Calculations on Cs3KAg2P2 [Pm] with r2SCAN (remark: doubtful) yield a CBM effective mass of 0.45 m0.
Calculations on NaSr₃Pd [#107] with r2SCAN yield a crystallographic density Dx of 2.979 g/cm³, an average nearest-neighbor distance ⟨dNN⟩ of 2.971 Å, a unit cell dimension a of 5.993 Å, a unit-cell parameter c of 12.18 Å and an average distance from the Na site to the atoms in its nearest-neighbour shell of 2.936 Å.
With PBEsol, we obtain for Ba₃As₂Sb [#189] (-3.6% biaxial (101̄0) strain at constant perpendicular cell length) (remark: doubtful: two programs disagree under PBEsol) a strain energy of 25.02 meV per atom.
With r²SCANh, we obtain for Al₇PSb₆ [#119] (uniaxial strain ε = +1.5% along [100]) a theoretical VBM–CBM gap of 1.52 eV.